When Mo_Si near the a-SiO2/monolayer MoS2 interface (5.3 Å from interface 2 in a-SiO2, coordinated by 4 O) is calculated with HSE06+D3(BJ) (remark: one site in one model; this method missed its lab check; includes rebonding), the ε_vert(+1 → 0) − E_VBM(monolayer MoS2) is 1.83 eV, the lattice relaxation energy following the vertical +1 → 0 transition is 1.13 eV, the ε_vert(0 → +1) − E_VBM(monolayer MoS2) is 0.02 eV, the lattice relaxation energy following the vertical 0 → +1 transition is 0.67 eV and the ΔQ (+1/0) is 7.9 amu^½ Å.